{"compound": "reaction of VOCl3 with Si2Cl6 to form VO(SiCl3)Cl2 and SiCl4 in the gas phase", "method": "transition-state theory with Eckart tunneling on ωB97M-V//ωB97X-D3(BJ)", "remark": "not checked against measurements", "log₁₀ of the rate coefficient in cm³ molecule⁻¹ s⁻¹ at 100 °C in the high-pressure limit": -47.4, "log₁₀ of the rate coefficient in cm³ molecule⁻¹ s⁻¹ at 200 °C in the high-pressure limit": -40.7, "log₁₀ of the rate coefficient in cm³ molecule⁻¹ s⁻¹ at 300 °C in the high-pressure limit": -36.3, "log₁₀ of the rate coefficient in cm³ molecule⁻¹ s⁻¹ at 400 °C in the high-pressure limit": -33.2}
{"compound": "the gas-phase ligand exchange GeH2(CH2CH3)2 + Zn(C2H5)2 → GeH(CH2CH3)3 + ZnH(C2H5)", "method": "transition-state theory with Eckart tunneling on PW6B95-D3(BJ)//ωB97X-D3(BJ)", "remark": "not checked against measurements", "log₁₀ of the rate coefficient in cm³ molecule⁻¹ s⁻¹ at 100 °C in the high-pressure limit": -34.1, "log₁₀ of the rate coefficient in cm³ molecule⁻¹ s⁻¹ at 200 °C in the high-pressure limit": -30.3, "log₁₀ of the rate coefficient in cm³ molecule⁻¹ s⁻¹ at 300 °C in the high-pressure limit": -27.8, "log₁₀ of the rate coefficient in cm³ molecule⁻¹ s⁻¹ at 400 °C in the high-pressure limit": -26.1}
{"compound": "gas-phase oxidative-addition pathway from RhH(PF3)3 + CH4 to RhH2(CH3)(PF3)3", "method": "transition-state theory with Eckart tunneling on ωB97M-V//ωB97X-D3(BJ)", "remark": "this method missed its lab check on rates; may be far slower at low pressure", "log₁₀ of the rate coefficient in cm³ molecule⁻¹ s⁻¹ at 100 °C in the high-pressure limit": -25.0, "log₁₀ of the rate coefficient in cm³ molecule⁻¹ s⁻¹ at 200 °C in the high-pressure limit": -22.4, "log₁₀ of the rate coefficient in cm³ molecule⁻¹ s⁻¹ at 300 °C in the high-pressure limit": -20.7, "log₁₀ of the rate coefficient in cm³ molecule⁻¹ s⁻¹ at 400 °C in the high-pressure limit": -19.4}
{"compound": "the gas-phase protolysis TaH3Cp2 + CH3C(O)OH → TaH2(CH3C(O)O)Cp2 + H2", "method": "transition-state theory with Eckart tunneling on ωB97M-V//ωB97X-D3(BJ)", "remark": "this method missed its lab check on rates; part of the path wasn't followed, so the barrier may be higher", "log₁₀ of the rate coefficient in cm³ molecule⁻¹ s⁻¹ at 100 °C in the high-pressure limit": -27.2, "log₁₀ of the rate coefficient in cm³ molecule⁻¹ s⁻¹ at 200 °C in the high-pressure limit": -24.6, "log₁₀ of the rate coefficient in cm³ molecule⁻¹ s⁻¹ at 300 °C in the high-pressure limit": -22.9, "log₁₀ of the rate coefficient in cm³ molecule⁻¹ s⁻¹ at 400 °C in the high-pressure limit": -21.7}
{"compound": "the gas-phase abstraction SnCl2 + GeH3 → SnCl + GeH3Cl", "method": "transition-state theory with Eckart tunneling on CCSD(T)//ωB97X-D3(BJ)", "remark": "this method's rates of abstraction were about tenfold off measurements; overstated, as the saddle lies below the reactants; its basis overbinds saddles with such heavy atoms, so the barrier is probably too low", "log₁₀ of the rate coefficient in cm³ molecule⁻¹ s⁻¹ at 100 °C in the high-pressure limit": -13.4, "log₁₀ of the rate coefficient in cm³ molecule⁻¹ s⁻¹ at 200 °C in the high-pressure limit": -13.5, "log₁₀ of the rate coefficient in cm³ molecule⁻¹ s⁻¹ at 300 °C in the high-pressure limit": -13.4, "log₁₀ of the rate coefficient in cm³ molecule⁻¹ s⁻¹ at 400 °C in the high-pressure limit": -13.4}
{"compound": "protonolysis reaction Ta(NH2)Cl4(g) + NH3(g) → Ta(NH2)2Cl3(g) + HCl(g)", "method": "transition-state theory with Eckart tunneling on CCSD(T)//ωB97X-D3(BJ)", "remark": "the same calculation in ωB97M-V missed its lab check on rates; its basis overbinds saddles with such heavy atoms, so the barrier is probably too low", "log₁₀ of the rate coefficient in cm³ molecule⁻¹ s⁻¹ at 100 °C in the high-pressure limit": -20.0, "log₁₀ of the rate coefficient in cm³ molecule⁻¹ s⁻¹ at 200 °C in the high-pressure limit": -18.5, "log₁₀ of the rate coefficient in cm³ molecule⁻¹ s⁻¹ at 300 °C in the high-pressure limit": -17.5, "log₁₀ of the rate coefficient in cm³ molecule⁻¹ s⁻¹ at 400 °C in the high-pressure limit": -16.8}
{"compound": "abstraction reaction AlH(CH3)2 + O → AlH(CH2)(CH3) + OH in the gas phase", "method": "transition-state theory with Eckart tunneling on r²SCAN-D4//ωB97X-D3(BJ)", "remark": "in ωB97M-V at 300 °C it's limited by collisions, so only an upper bound; overstated, as the saddle lies below the reactants; the pair may be trapped as a complex", "log₁₀ of the rate coefficient in cm³ molecule⁻¹ s⁻¹ at 100 °C in the high-pressure limit": -9.2, "log₁₀ of the rate coefficient in cm³ molecule⁻¹ s⁻¹ at 200 °C in the high-pressure limit": -9.2, "log₁₀ of the rate coefficient in cm³ molecule⁻¹ s⁻¹ at 300 °C in the high-pressure limit": -9.1, "log₁₀ of the rate coefficient in cm³ molecule⁻¹ s⁻¹ at 400 °C in the high-pressure limit": -9.1}
{"compound": "protonolysis reaction AlH(CH3)Cl(g) + H2(g) → AlH2Cl(g) + CH4(g)", "method": "transition-state theory with Eckart tunneling on CCSD(T)//ωB97X-D3(BJ)", "remark": "the same calculation in ωB97M-V missed its lab check on rates", "log₁₀ of the rate coefficient in cm³ molecule⁻¹ s⁻¹ at 100 °C in the high-pressure limit": -30.1, "log₁₀ of the rate coefficient in cm³ molecule⁻¹ s⁻¹ at 200 °C in the high-pressure limit": -26.5, "log₁₀ of the rate coefficient in cm³ molecule⁻¹ s⁻¹ at 300 °C in the high-pressure limit": -24.1, "log₁₀ of the rate coefficient in cm³ molecule⁻¹ s⁻¹ at 400 °C in the high-pressure limit": -22.3}
{"compound": "homogeneous gas reaction Al(C2H5)3 + NH2 → Al(CH3CH)(C2H5)2 + NH3 (abstraction route)", "method": "transition-state theory with Eckart tunneling on PW6B95-D3(BJ)//ωB97X-D3(BJ)", "remark": "in ωB97M-V at 300 °C it's limited by collisions, so only an upper bound; overstated, as the saddle lies below the reactants", "log₁₀ of the rate coefficient in cm³ molecule⁻¹ s⁻¹ at 100 °C in the high-pressure limit": -9.2, "log₁₀ of the rate coefficient in cm³ molecule⁻¹ s⁻¹ at 200 °C in the high-pressure limit": -9.2, "log₁₀ of the rate coefficient in cm³ molecule⁻¹ s⁻¹ at 300 °C in the high-pressure limit": -9.1, "log₁₀ of the rate coefficient in cm³ molecule⁻¹ s⁻¹ at 400 °C in the high-pressure limit": -9.2}
{"compound": "the gas-phase protolysis MoO2(CH3O)Br + CH3OH → MoO2(CH3O)2 + HBr", "method": "transition-state theory with Eckart tunneling on ωB97M-V//ωB97X-D3(BJ)", "remark": "this method missed its lab check on rates", "log₁₀ of the rate coefficient in cm³ molecule⁻¹ s⁻¹ at 100 °C in the high-pressure limit": -18.8, "log₁₀ of the rate coefficient in cm³ molecule⁻¹ s⁻¹ at 200 °C in the high-pressure limit": -18.0, "log₁₀ of the rate coefficient in cm³ molecule⁻¹ s⁻¹ at 300 °C in the high-pressure limit": -17.4, "log₁₀ of the rate coefficient in cm³ molecule⁻¹ s⁻¹ at 400 °C in the high-pressure limit": -17.0}
{"compound": "gas-phase abstraction Nb((CH3)3CN)(N(CH3)2)3 + CH3 → Nb((CH3)3CN)(CH3NCH2)(N(CH3)2)2 + CH4", "method": "transition-state theory with Eckart tunneling on r²SCAN-D4//ωB97X-D3(BJ)", "remark": "not checked against measurements", "log₁₀ of the rate coefficient in cm³ molecule⁻¹ s⁻¹ at 100 °C in the high-pressure limit": -14.8, "log₁₀ of the rate coefficient in cm³ molecule⁻¹ s⁻¹ at 200 °C in the high-pressure limit": -14.4, "log₁₀ of the rate coefficient in cm³ molecule⁻¹ s⁻¹ at 300 °C in the high-pressure limit": -14.1, "log₁₀ of the rate coefficient in cm³ molecule⁻¹ s⁻¹ at 400 °C in the high-pressure limit": -13.9}
{"compound": "the gas-phase protolysis NbF2I3 + HI → NbFI4 + HF", "method": "transition-state theory with Eckart tunneling on ωB97M-V//ωB97X-D3(BJ)", "remark": "this method missed its lab check on rates", "log₁₀ of the rate coefficient in cm³ molecule⁻¹ s⁻¹ at 100 °C in the high-pressure limit": -22.6, "log₁₀ of the rate coefficient in cm³ molecule⁻¹ s⁻¹ at 200 °C in the high-pressure limit": -20.7, "log₁₀ of the rate coefficient in cm³ molecule⁻¹ s⁻¹ at 300 °C in the high-pressure limit": -19.5, "log₁₀ of the rate coefficient in cm³ molecule⁻¹ s⁻¹ at 400 °C in the high-pressure limit": -18.5}
{"compound": "gas-phase ligand exchange Pt(acac)2 + AlI3 → Pt(acac)I + Al(acac)I2", "system": "acac: acetylacetonate", "method": "transition-state theory with Eckart tunneling on PBE0-D3(BJ)//ωB97X-D3(BJ)", "remark": "not checked against measurements; a far lower saddle may exist; overstated, as the saddle lies below the reactants; the pair may be trapped as a complex; another path may be far faster", "log₁₀ of the rate coefficient in cm³ molecule⁻¹ s⁻¹ at 100 °C in the high-pressure limit": -16.4, "log₁₀ of the rate coefficient in cm³ molecule⁻¹ s⁻¹ at 200 °C in the high-pressure limit": -16.4, "log₁₀ of the rate coefficient in cm³ molecule⁻¹ s⁻¹ at 300 °C in the high-pressure limit": -16.4, "log₁₀ of the rate coefficient in cm³ molecule⁻¹ s⁻¹ at 400 °C in the high-pressure limit": -16.3}
{"compound": "the gas-phase insertion RhH(CO)4 + SiCl2 → Rh(SiHCl2)(CO)4", "method": "transition-state theory with Eckart tunneling on PBE0-D3(BJ)//ωB97X-D3(BJ)", "remark": "the same calculation in ωB97M-V missed its lab check on rates; may be far slower at low pressure", "log₁₀ of the rate coefficient in cm³ molecule⁻¹ s⁻¹ at 100 °C in the high-pressure limit": -20.4, "log₁₀ of the rate coefficient in cm³ molecule⁻¹ s⁻¹ at 200 °C in the high-pressure limit": -19.2, "log₁₀ of the rate coefficient in cm³ molecule⁻¹ s⁻¹ at 300 °C in the high-pressure limit": -18.4, "log₁₀ of the rate coefficient in cm³ molecule⁻¹ s⁻¹ at 400 °C in the high-pressure limit": -17.9}
{"compound": "bimolecular gas-phase exchange SiH2I2 + SiCl(CH3)3 → SiH2ClI + SiI(CH3)3", "method": "transition-state theory with Eckart tunneling on PBE0-D3(BJ)//ωB97X-D3(BJ)", "remark": "not checked against measurements", "log₁₀ of the rate coefficient in cm³ molecule⁻¹ s⁻¹ at 100 °C in the high-pressure limit": -37.0, "log₁₀ of the rate coefficient in cm³ molecule⁻¹ s⁻¹ at 200 °C in the high-pressure limit": -32.3, "log₁₀ of the rate coefficient in cm³ molecule⁻¹ s⁻¹ at 300 °C in the high-pressure limit": -29.3, "log₁₀ of the rate coefficient in cm³ molecule⁻¹ s⁻¹ at 400 °C in the high-pressure limit": -27.1}
{"compound": "the gas-phase oxidative addition Rh(Me-amd)(CO) + HF → RhH(Me-amd)F(CO)", "system": "Me-amd: N,N'-dimethylacetamidinate", "method": "transition-state theory with Eckart tunneling on r²SCAN-D4//ωB97X-D3(BJ)", "remark": "the same calculation in ωB97M-V missed its lab check on rates; may be far slower at low pressure", "log₁₀ of the rate coefficient in cm³ molecule⁻¹ s⁻¹ at 100 °C in the high-pressure limit": -10.3, "log₁₀ of the rate coefficient in cm³ molecule⁻¹ s⁻¹ at 200 °C in the high-pressure limit": -10.9, "log₁₀ of the rate coefficient in cm³ molecule⁻¹ s⁻¹ at 300 °C in the high-pressure limit": -11.2, "log₁₀ of the rate coefficient in cm³ molecule⁻¹ s⁻¹ at 400 °C in the high-pressure limit": -11.5}
{"compound": "protonolysis reaction MoOCl4(g) + CH3SH(g) → MoO(CH3S)Cl3(g) + HCl(g)", "method": "transition-state theory with Eckart tunneling on CCSD(T)//ωB97X-D3(BJ)", "remark": "the same calculation in ωB97M-V missed its lab check on rates; its basis overbinds saddles with such heavy atoms, so the barrier is probably too low", "log₁₀ of the rate coefficient in cm³ molecule⁻¹ s⁻¹ at 100 °C in the high-pressure limit": -16.3, "log₁₀ of the rate coefficient in cm³ molecule⁻¹ s⁻¹ at 200 °C in the high-pressure limit": -15.9, "log₁₀ of the rate coefficient in cm³ molecule⁻¹ s⁻¹ at 300 °C in the high-pressure limit": -15.6, "log₁₀ of the rate coefficient in cm³ molecule⁻¹ s⁻¹ at 400 °C in the high-pressure limit": -15.4}
{"compound": "gas-phase abstraction Ru(EtCp)2 + F → Ru(cyclo[C(CHCH3)CHCHCHCH])(EtCp) + HF", "method": "transition-state theory with Eckart tunneling on PBE0-D3(BJ)//ωB97X-D3(BJ)", "remark": "not checked against measurements; in ωB97M-V at 300 °C it's limited by collisions, so only an upper bound; overstated, as the saddle lies below the reactants; another path may be far faster", "log₁₀ of the rate coefficient in cm³ molecule⁻¹ s⁻¹ at 100 °C in the high-pressure limit": -9.3, "log₁₀ of the rate coefficient in cm³ molecule⁻¹ s⁻¹ at 200 °C in the high-pressure limit": -9.2, "log₁₀ of the rate coefficient in cm³ molecule⁻¹ s⁻¹ at 300 °C in the high-pressure limit": -9.2, "log₁₀ of the rate coefficient in cm³ molecule⁻¹ s⁻¹ at 400 °C in the high-pressure limit": -9.2}
{"compound": "gas-phase oxidative addition TaHCp2 + CH4 → TaH2(CH3)Cp2", "method": "transition-state theory with Eckart tunneling on PW6B95-D3(BJ)//ωB97X-D3(BJ)", "remark": "the same calculation in ωB97M-V missed its lab check on rates; needs a change of spin, so may be far slower; may be far slower at low pressure; strong spin-orbit coupling is left out", "log10(k_∞/cm³ molecule⁻¹ s⁻¹) at 100 °C on the singlet surface": -17.6, "log10(k_∞/cm³ molecule⁻¹ s⁻¹) at 200 °C on the singlet surface": -16.9, "log10(k_∞/cm³ molecule⁻¹ s⁻¹) at 300 °C on the singlet surface": -16.3, "log10(k_∞/cm³ molecule⁻¹ s⁻¹) at 400 °C on the singlet surface": -15.9}
{"compound": "the gas-phase protolysis Ga(C2H5)2F + HF → Ga(C2H5)F2 + C2H6", "method": "transition-state theory with Eckart tunneling on PW6B95-D3(BJ)//ωB97X-D3(BJ)", "remark": "the same calculation in ωB97M-V missed its lab check on rates", "log₁₀ of the rate coefficient in cm³ molecule⁻¹ s⁻¹ at 100 °C in the high-pressure limit": -17.1, "log₁₀ of the rate coefficient in cm³ molecule⁻¹ s⁻¹ at 200 °C in the high-pressure limit": -16.3, "log₁₀ of the rate coefficient in cm³ molecule⁻¹ s⁻¹ at 300 °C in the high-pressure limit": -15.7, "log₁₀ of the rate coefficient in cm³ molecule⁻¹ s⁻¹ at 400 °C in the high-pressure limit": -15.2}
{"compound": "formation of SiH2(CH3)(N(CH3)2) and GaH(CH3)2 from SiH3N(CH3)2 and Ga(CH3)3 by gas-phase ligand exchange", "method": "transition-state theory with Eckart tunneling on PW6B95-D3(BJ)//ωB97X-D3(BJ)", "remark": "not checked against measurements", "log₁₀ of the rate coefficient in cm³ molecule⁻¹ s⁻¹ at 100 °C in the high-pressure limit": -26.3, "log₁₀ of the rate coefficient in cm³ molecule⁻¹ s⁻¹ at 200 °C in the high-pressure limit": -24.1, "log₁₀ of the rate coefficient in cm³ molecule⁻¹ s⁻¹ at 300 °C in the high-pressure limit": -22.7, "log₁₀ of the rate coefficient in cm³ molecule⁻¹ s⁻¹ at 400 °C in the high-pressure limit": -21.6}
{"compound": "the gas-phase abstraction SiH(CH3)3 + CH3 → SiH(CH2)(CH3)2 + CH4", "method": "transition-state theory with Eckart tunneling on PBE0-D3(BJ)//ωB97X-D3(BJ)", "log₁₀ of the rate coefficient in cm³ molecule⁻¹ s⁻¹ at 100 °C in the high-pressure limit": -16.8, "log₁₀ of the rate coefficient in cm³ molecule⁻¹ s⁻¹ at 200 °C in the high-pressure limit": -16.0, "log₁₀ of the rate coefficient in cm³ molecule⁻¹ s⁻¹ at 300 °C in the high-pressure limit": -15.4, "log₁₀ of the rate coefficient in cm³ molecule⁻¹ s⁻¹ at 400 °C in the high-pressure limit": -15.0}
{"compound": "gas-phase protolysis Ta((CH3)3CN)(N(CH3)2)3 + (CH3)2NNH2 → Ta(CH3N(CH3)NH)((CH3)3CN)(N(CH3)2)2 + HN(CH3)2", "method": "transition-state theory with Eckart tunneling on r²SCAN-D4//ωB97X-D3(BJ)", "remark": "the same calculation in ωB97M-V missed its lab check on rates", "log₁₀ of the rate coefficient in cm³ molecule⁻¹ s⁻¹ at 100 °C in the high-pressure limit": -18.2, "log₁₀ of the rate coefficient in cm³ molecule⁻¹ s⁻¹ at 200 °C in the high-pressure limit": -17.9, "log₁₀ of the rate coefficient in cm³ molecule⁻¹ s⁻¹ at 300 °C in the high-pressure limit": -17.7, "log₁₀ of the rate coefficient in cm³ molecule⁻¹ s⁻¹ at 400 °C in the high-pressure limit": -17.5}
{"compound": "the gas-phase abstraction Cu(iPr-amd) + O → Cu(CH3CH(CH3)NC(CH3)NC(CH3)CH3) + OH", "system": "iPr-amd: N,N'-diisopropylacetamidinate", "method": "transition-state theory with Eckart tunneling on r²SCAN-D4//ωB97X-D3(BJ)", "remark": "not checked against measurements; in ωB97M-V at 300 °C it's limited by collisions, so only an upper bound; overstated, as the saddle lies below the reactants; the pair may be trapped as a complex", "log₁₀ of the rate coefficient in cm³ molecule⁻¹ s⁻¹ at 100 °C in the high-pressure limit": -9.2, "log₁₀ of the rate coefficient in cm³ molecule⁻¹ s⁻¹ at 200 °C in the high-pressure limit": -9.2, "log₁₀ of the rate coefficient in cm³ molecule⁻¹ s⁻¹ at 300 °C in the high-pressure limit": -9.1, "log₁₀ of the rate coefficient in cm³ molecule⁻¹ s⁻¹ at 400 °C in the high-pressure limit": -9.1}